Compound & System & Theory & Remark & Short lattice constant of the pseudocubic cell [Å] & Pseudocubic lattice parameter b$_{pc}$, with a$_{pc}$ ≤ b$_{pc}$ ≤ c$_{pc}$ [Å] & Longest pseudocubic lattice parameter [Å] \\
\hline
polar orthorhombic (Pca21) HfO2 with Sr on 3.12% of the cation sites and compensating vacancies on 1.56% of the O sites & clamped to the polar phase's (111) plane at +3% biaxial strain, in its own lowest orientation, one quasi-random Hf31SrO63 cell & r²SCAN+rVV10 & not checked against measurements & 5.087 & 5.115 & 5.313 \\
Ti-alloyed polar Pca2₁ ZrO$_2$ with Ti on 6.25% of cation sites & Zr$_{30}$Ti$_2$O$_{64}$ SQS supercell, one configuration, matched to the polar phase's (111) plane at 0% biaxial strain, own lowest-energy orientation & DFT-r2SCAN & not checked against measurements & 5.048 & 5.079 & 5.291 \\